Calculated properties

r2SCAN+rVV10 gives CsLi2TlTiO4 in P1 a formation enthalpy of -2.27 eV per atom.
G₀W₀@r2SCAN (with r2SCAN's spin-orbit coupling added) predicts that SrGeF6 in R-3, No. 148 has a calculated direct QP gap (G₀W₀+SOC) of 11.63 eV and a lowest direct bandgap relative to the fundamental bandgap (one-shot GW with spin-orbit interaction) of 0.16 eV.
r2SCAN+rVV10 predicts that the (0001) surface of AlGaSe3 in R3m, No. 160 (remark: may be polar) has a surface energy of 0.24 J m⁻².
DFT-r2SCAN predicts that SrMgZn2N3H6F5 in P1, No. 1 has a net magnetization of 0.00 Bohr magnetons per atom.